{"formula": "RbPt4Ge4", "sg": "I4/m", "case": "(110) surface", "xc": "r²SCAN", "work function φ [eV]": 2.60}
{"formula": "lithium borocarbide (0001) surface", "sg": "P63/mmc", "xc": "r2SCAN+rVV10", "remark": "may be polar", "surface formation energy [J/m²]": 2.25}
{"formula": "AgTaWO6", "sg": "Ima2", "xc": "HSE", "calculated bandgap [eV]": 3.83}
{"formula": "LaNi3Cu2", "sg": "P6/mmm", "xc": "r²SCAN", "shear modulus G [GPa]": 55, "Young's modulus E [GPa]": 145}
{"formula": "TiMoN2", "sg": "P4/mmm", "xc": "r²SCAN", "shear modulus G [GPa]": 138, "Young's modulus E [GPa]": 358}
{"formula": "AgCr5S8 (0 0 1) surface", "sg": "P21/m", "xc": "r²SCAN", "remark": "on (001), next to Ag and S", "activation barrier Ea for H2(ads) dissociation calculated with the r2SCAN functional [eV]": 1.20, "r2SCAN activation energy for H2 dissociation from the gas phase [eV]": 0.912, "adsorption energy ΔE_ads of H2 dissociated into neighboring fragments, calculated with r2SCAN [eV]": 0.87, "transition-state (TS) energy for H2 splitting at the r2SCAN level [eV]": 0.91}
{"formula": "Lu(SeO3)F", "sg": "P21/m", "xc": "HSE", "calculated bandgap [eV]": 5.41}
{"formula": "perovskite calcium zirconium sulfide", "sg": "Pnma", "xc": "r2SCANh", "ΔHf [eV per atom]": -2.07}